Calculated properties

Calculations on rhenium substituting for titanium in MoSi2-type Ti2Pd in No. 139 (substitution level 1/18) with HSEsol yield a density of states within about 0.4 eV of the Fermi level of 0.502 states/eV per atom.
Calculations on a neutral Rb vacancy in Rb2GeCl4Br2 in I4/mmm (36-atom cell) with r²SCAN yield a mean outward shift of the defect site's first shell of neighbours of 0.045 Å and a largest shift of a host atom of 0.099 Å.
Calculations on a (0001) slab of RuRh3 in No. 194 (film 4.3 angstroms in thickness) with rev-vdW-DF2 yield a work function of 5.53 eV.
Calculations on a neutral Rb vacancy (8-fold site) in Rb3PtO4 in I4/mmm (32-atom cell) with HSE12s (remark: doubtful: the run may have ended in a false, metastable or unconverged electronic or spin state) yield a density of states within about 0.4 eV of the Fermi level of 0.451 states/eV per atom.
With HSE06+D3, we obtain for PtSSe in No. 8 a computed band gap of 0.65 eV.
With r²SCAN, we obtain for the (100) surface of LaScTiIr2 in I-4m2 (4.3 Å film) a density of states within about 0.2 eV of the Fermi level of 0.875 states/eV per atom.
Calculations on a (10-10) slab of layered LiMoO2 in No. 166 (film 4.8 angstroms in thickness) with r²SCAN yield a surface energy of 1.54 J/m2.
Calculations on antimony substituting for silicon (6-fold site) in TiTaSi in No. 157 (substitution level 1/9) with LDA (remark: doubtful: the average over energy may be far from the value at the Fermi level itself, and can even change the other way) yield a density of states within about 0.4 eV of the Fermi level of 0.795 states/eV per atom.
Calculations on Pb substituting for Mg in Mg2PdAu6 in C2/m (1 in 8) with HSE yield a density of states within about 0.4 eV of the Fermi level of 0.245 states/eV per atom.
Calculations on niobium substituting for hafnium in Hf2Ni9As in No. 123 (substitution level 1/8) with r²SCAN yield a density of states within about 0.4 eV of the Fermi level of 0.448 states/eV per atom.
With HSE, we obtain for chlorine substituting for selenium (next to 2 Ac, 3 Rb and 1 Y) in Rb2AcYSe4 in No. 10 (substitution level 1/16) a computed widest gap near the Fermi level of 2.962 eV and a computed gap between filled and empty levels of 0.000 eV.
Calculations on RbScO2 in No. 122 with GGA-PBEsol yield a lowest optical phonon at the zone centre (negative if imaginary) of 70.75 cm⁻¹.